Simulation summary

* C12H4F4Cl2O2 (P-1): optPBE-vdW (remark: doubtful) mean electron effective mass 2.69 electron masses
* Sc2In2AlN5 (R3m), at 20 GPa: SCAN mean electron effective mass 0.63 electron masses
* BaMoO4 (barium molybdenum oxide) (I41/amd): DFT-LDA mean electron effective mass 1.01 electron masses
* Ba3AlO4F (I4/mcm): DFT (PBEsol) mean electron effective mass 0.90 electron masses
* C11H17NS3 (P1): rVV10 mean electron effective mass 4.60 electron masses
* C6H10INO2 (P-1): DFT-LDA mean electron effective mass 3.30 electron masses
* zinc-blende SiGe (F-43m), +2% uniaxial strain along [001], other dimensions held: GFN1-xTB (tight binding) mean electron effective mass 0.32 electron masses
* C4H5BrClN3 (P-1), under an applied pressure of 1.5 GPa: r2SCAN+D3(BJ) (remark: doubtful) mean electron effective mass 3.95 electron masses